DFT results

CHC(C)OH* → CHC(C)O* + H* on Rh(211) / optB88-vdW//rev-vdW-DF2 (remark: the same calculation in rev-vdW-DF2 missed its lab check) / activation barrier from the adsorbed reactant 0.78 eV
elementary step SiH₃SiH₂SiH₂* + * → SiH₃SiH₂* + SiH₂* on tetragonal WSi₂(112) with Si termination / r2SCAN+rVV10//rev-vdW-DF2 (remark: the same calculation in rev-vdW-DF2 missed its lab check) / activation barrier from the adsorbed reactant 0.68 eV
loss of one H atom from adsorbed RuH(PF₃)₃ to the surface, forming Ru(PF₃)₃* and H*, on Al-terminated RuAl(100) / rev-vdW-DF2 (remark: this method missed its lab check) / activation barrier from the adsorbed reactant 0.62 eV
dissociation of adsorbed Mo(CH₃C(CH₂)(CH₃)N)((CH₃)₃CN) into Mo((CH₃)₃CN)* and CH₃C(CH₂)(CH₃)N* on Mo(111) / rev-vdW-DF2 (remark: this method missed its lab check) / activation barrier from the adsorbed reactant 1.22 eV
the reaction SiI3CH3* → SiI2CH3* + I* on Si-terminated C49-TiSi2(021) (axes a < c < b) / rev-vdW-DF2 (remark: this method missed its lab check) / activation barrier from the adsorbed reactant 0.04 eV / energy of the transition state relative to the gas-phase reactant -0.55 eV
dissociation of Ni(cyclo[CCHCHCHCH])(CH₂CHCH₂)* into Ni(CH₂CHCH₂)* and cyclo[CCHCHCHCH]* on Al/Ni-terminated NiAl(110) / rev-vdW-DF2 (remark: this method missed its lab check) / activation barrier from the adsorbed reactant 0.72 eV
bromine transfer from adsorbed SiBr₃N(CH₃)₂ to the Si-terminated (101̄1) surface of hexagonal MoSi₂ to form adsorbed SiBr₂N(CH₃)₂ / r2SCAN+rVV10//rev-vdW-DF2 (remark: the same calculation in rev-vdW-DF2 missed its lab check; the saddle is mainly another motion than the bond's breaking) / activation barrier from the adsorbed reactant 0.66 eV / energy of the transition state relative to the gas-phase reactant -0.09 eV
CoSi₂(111) surface reaction SiH₃N(CH₃)₂* → SiH₂N(CH₃)₂* + H* (Si-terminated slab, 16.1 at./nm² of preadsorbed Si), 1.12 nm² cell / rev-vdW-DF2 (remark: this method missed its lab check on clean surfaces' barriers) / activation barrier from the adsorbed reactant 0.45 eV / energy of the transition state relative to the gas-phase reactant -0.33 eV
the reaction SiHF* → SiF* + H* on Si-terminated IrSi(011) (axes b < a < c) / optB88-vdW//rev-vdW-DF2 (remark: the same calculation in rev-vdW-DF2 missed its lab check) / activation barrier from the adsorbed reactant 0.59 eV
CH₃CNHCH* → CH₃CNCH* + H* on Ir(111) / optB88-vdW//rev-vdW-DF2 (remark: the same calculation in rev-vdW-DF2 missed its lab check) / activation barrier from the adsorbed reactant 2.03 eV
decomposition of adsorbed CHCCHCHC to adsorbed CCHCHC and adsorbed CH on the Ru(101̄1) surface / RPBE//rev-vdW-DF2 / activation barrier from the adsorbed reactant 0.62 eV
elementary step SiClI₃* → SiI₃* + Cl* at the Ni/Si-terminated (111) surface of NiSi / r2SCAN+rVV10//rev-vdW-DF2 (remark: the same calculation in rev-vdW-DF2 missed its lab check; the path may rise further; a lower path, on which other bonds change too, may exist; only an estimate, as no saddle converged) / activation barrier from the adsorbed reactant 0.43 eV / energy of the transition state relative to the gas-phase reactant -0.38 eV
CoHCl* → CoCl* + H* on Co(0001) / RPBE//rev-vdW-DF2 / activation barrier from the adsorbed reactant 0.18 eV
dissociation of CH₃C(CH₂)CH₂* into CH₃C(CH)CH₂* and H* on N-terminated ε-TaN(101̄1) / rev-vdW-DF2 (remark: this method missed its lab check) / activation barrier from the adsorbed reactant 0.83 eV
W(CH₃)_ads → W_ads + CH₃_ads on tungsten (110) / r2SCAN+rVV10//rev-vdW-DF2 (remark: the same calculation in rev-vdW-DF2 missed its lab check) / activation barrier from the adsorbed reactant 0.36 eV
the reaction SiHBr3* → SiBr3* + H* on Si-terminated TaSi2(10-12) / r2SCAN+rVV10//rev-vdW-DF2 (remark: the same calculation in rev-vdW-DF2 missed its lab check; the saddle is mainly another motion than the bond's breaking) / activation barrier from the adsorbed reactant 0.06 eV / energy of the transition state relative to the gas-phase reactant -0.45 eV
the reaction Sc(MeCp)3* → Sc(cyclo[C(CH2)CHCHCHCH])(MeCp)2* + H* on Al/Sc-terminated Al3Sc(111) / r2SCAN+rVV10//rev-vdW-DF2 (remark: the same calculation in rev-vdW-DF2 missed its lab check) / activation barrier from the adsorbed reactant 1.26 eV / energy of the transition state relative to the gas-phase reactant -0.38 eV
the reaction CH2CN* → CH2* + CN* on Ni-terminated δ-Ni2Si(100) (axes b < a < c) / r2SCAN+rVV10//rev-vdW-DF2 (remark: the same calculation in rev-vdW-DF2 missed its lab check) / activation barrier from the adsorbed reactant 1.00 eV
elementary step (CH₃)₃CNH₂* → (CH₃)₃CNH* + H* at the N/Ti-terminated (100) surface of TiN / rev-vdW-DF2 (remark: this method missed its lab check) / activation barrier from the adsorbed reactant 1.05 eV / energy of the transition state relative to the gas-phase reactant -0.01 eV
loss of one Br atom from adsorbed SiBr₃CH₃ to the surface, forming SiBr₂CH₃* and Br*, on Si-terminated NbSi₂(101̄2) / optB88-vdW//rev-vdW-DF2 (remark: the same calculation in rev-vdW-DF2 missed its lab check; the surface itself rearranges) / activation barrier from the adsorbed reactant 0.39 eV / energy of the transition state relative to the gas-phase reactant -0.17 eV
elementary step N(CH₃)₂* → CH₃NCH₂* + H* at the Al/Co-terminated (110) surface of CoAl / optB88-vdW//rev-vdW-DF2 (remark: the same calculation in rev-vdW-DF2 missed its lab check) / activation barrier from the adsorbed reactant 0.38 eV
I abstraction from SiI₂N(C(CH₃)(NCH₃))(CH₃)* by the Si-terminated RhSi(011) surface (MnP-type, b < a < c) to give SiIN(C(CH₃)(NCH₃))(CH₃)* and I* / optB88-vdW//rev-vdW-DF2 (remark: the same calculation in rev-vdW-DF2 missed its lab check; the saddle has no imaginary mode on a rigid slab) / activation barrier from the adsorbed reactant 0.00 eV
dissociation of MoO(NH)Cl₄* into MoOCl₄* and NH* on Mo/N-terminated β-Mo₂N(001) / optB88-vdW//rev-vdW-DF2 (remark: the same calculation in rev-vdW-DF2 missed its lab check) / activation barrier from the adsorbed reactant 0.44 eV
loss of one F atom from adsorbed Al(C₂H₅)₃F to the surface, forming Al(C₂H₅)₃* and F*, on Al-terminated Al₃Ti(110) / rev-vdW-DF2 (remark: this method missed its lab check; only an estimate, as no saddle converged; a reactant or product has no intact minimum) / activation barrier from the adsorbed reactant 0.79 eV
the reaction Pt(CH3)2* → Pt(CH3)* + CH3* on Si-terminated PtSi(011) (axes b < a < c) / RPBE//rev-vdW-DF2 (remark: a pose with a barely broken bond is lower; the barrier may be too low, as DFT didn't follow the whole path; an earlier saddle may be higher; the top lies below the separated reactants or products) / activation barrier from the adsorbed reactant -0.03 eV
the reaction SiH2* → SiH* + H* on Cu(111) / rev-vdW-DF2 (remark: this method missed its lab check) / activation barrier from the adsorbed reactant 0.25 eV
elementary step AlFI₃* → AlI₃* + F* at the Al/Ir-terminated (110) surface of IrAl / optB88-vdW//rev-vdW-DF2 (remark: the same calculation in rev-vdW-DF2 missed its lab check; a bond is so stretched that an adsorbate may be little more than its pieces; the barrier may be far too high, as the path may not begin at the reactant's lowest pose; only an estimate, as no saddle converged) / activation barrier from the adsorbed reactant 1.68 eV
reaction TiH(N(CH3)2)2Cl* → Ti(N(CH3)2)2Cl* + H* on Al-terminated γ-TiAl(110) / optB88-vdW//rev-vdW-DF2 (remark: the same calculation in rev-vdW-DF2 missed its lab check) / activation barrier from the adsorbed reactant 0.31 eV
reaction Al(CH3CH(CH2)CH3)2(hfac)* → Al(CH3CH(CH2)CH3)(hfac)* + CH3CH(CH2)CH3* on Al-terminated θ-CuAl2(001), hfac: hexafluoroacetylacetonate / RPBE//rev-vdW-DF2 (remark: further bonds break past the saddle) / activation barrier from the adsorbed reactant 0.42 eV / energy of the transition state relative to the gas-phase reactant -0.01 eV
dissociation of adsorbed H₂O₂ into 2 adsorbed OH on Ni(111) / optB88-vdW//rev-vdW-DF2 (remark: the same calculation in rev-vdW-DF2 missed its lab check; the saddle is mainly another motion than the bond's breaking) / activation barrier from the adsorbed reactant 0.04 eV / energy of the transition state relative to the gas-phase reactant -0.56 eV
reaction SiH* → H* + Si* on Si-terminated HfSi(210) (axes b < c < a) / optB88-vdW//rev-vdW-DF2 (remark: the same calculation in rev-vdW-DF2 missed its lab check) / activation barrier from the adsorbed reactant 0.39 eV